formula & space group & system & method & remark & interaction energy of the pair (negative for attraction) [eV] \\
\hline
Ag8Al7Sn & R-3m & intermediate pair configuration & PET-OMAD-S (machine-learned potential) & - & -0.127 \\
Ba4BO7 & P1 & near pair & r²SCAN+D4 & - & 4.883 \\
CoSi31 & P1 & far pair & DFT-PBEsol & doubtful: a label or description may not fit the structure that was computed & 0.377 \\
Nb9Pd25Ge2 & Cm & close pair & PET-OMAD-S (machine-learned potential) & - & 0.527 \\